With B2GP-PLYP-D3(BJ)//ωB97X-D3(BJ), we obtain for dissociative electron attachment to gas-phase HCOOH yielding HOCO⁻ + H (parent molecule: formic acid) (remark: not checked against measurements) a thermochemical threshold energy at 0 K of 2.76 eV.
With ωB97M-V//ωB97X-D3(BJ), we obtain for the electron-induced loss of a singly charged chlorine cation from gas-phase Si2Cl6 leaving neutral Si(SiCl3)Cl2 and 2 free electrons (remark: not checked against measurements) a thermochemical threshold energy at 0 K of 17.63 eV.
Calculations on the gas-phase dissociative electron attachment e⁻ + MoOCl(NMe2) → MoO(NMe2) + Cl⁻ with ωB97M-V//ωB97X-D3(BJ) (remark: not checked against measurements; a ground state's spin is unsure) yield a thermochemical threshold energy at 0 K of 0.89 eV.
Calculations on the gas-phase dissociative ionization e⁻ + AsOCl3 → AsOCl2 + Cl⁺ + 2 e⁻ with PBE0-D3(BJ)//ωB97X-D3(BJ) (remark: not checked against measurements) yield a thermochemical threshold energy at 0 K of 15.77 eV.